Computed values

## Cr2GaNaO8 [C2/m], (100)-plane biaxial strain: +3.6%
hybrid DFT (HSE06) results
V/N: 14 Å³/atom